Calculated properties

We ran HSE06 with spin–orbit coupling on electrons in Y2SiO4Se (space group Pbcm) and found that its thermopower at 900 K for a doping level of 1e+18 cm⁻³ is -752 μV K⁻¹, its thermopower at 900 K for a doping level of 1e+19 cm⁻³ is -553 μV K⁻¹, its thermopower at 900 K for a doping level of 1e+20 cm⁻³ is -356 μV K⁻¹ and its thermopower at 900 K for a doping level of 1e+21 cm⁻³ is -169 μV K⁻¹.